Simulation summary

According to DFT (PBEsol), a (100) film of Y2O3 (about 11 Å thick, with S for the outermost O) has a CBM depth below vacuum of 3.19 eV.
At the HSE06+D3(BJ) level, the (11-20) surface of InGaZnO4 (R3m) (8.2 Å film) shows a CBM depth below vacuum of 4.08 eV.